First-principles data

monoclinic HfO2 (space group P21/c), Fe on Hf's site, net spin 4 μB at charge 0 and 5 μB at charge -1 by r²SCAN (remark: the spin is unsure; this method missed its lab check) -> transition level above valence band (0/-1) 0.60 eV, transition level below conduction band (0/-1) 3.98 eV
4H-SiC (space group P63mc), F on C's site, on the quasi-cubic site of C, net spin 1 μB at charge 0 and 0 μB at charge -1, in a metastable form at charge -1 by r²SCAN (remark: one charge would lose its carrier to a band; this method missed its lab check) -> transition level above valence band (0/-1) 2.70 eV, transition level below conduction band (0/-1) -0.09 eV